Compound & Case & Method & Remark & Total electron-impact ionization cross section Q_ion(70 eV) [Å²] & Total electron-impact ionization cross section Q_ion(100 eV) [Å²] & Total electron-impact ionization cross section Q_ion(200 eV) [Å²] & Total electron-impact ionization cross section Q_ion(500 eV) [Å²] & Total electron-impact ionization cross section Q_ion(1000 eV) [Å²] \\
\hline
gaseous SbF & name: antimony monofluoride & binary-encounter-Bethe (BEB) theory on G0W0 levels//ωB97X-D3(BJ) & not checked against measurements & 5.62 & 5.39 & 4.26 & 2.52 & 1.53 \\